- Li2SiSeO6 (space group R3): r²SCAN hole mass (harmonic mean over directions) 2.971 m_e, shear modulus (Hill average) 60.98 GPa, Young's modulus (Hill average) 154.7 GPa, elastic constant C11 363.7 GPa, elastic constant C12 117.2 GPa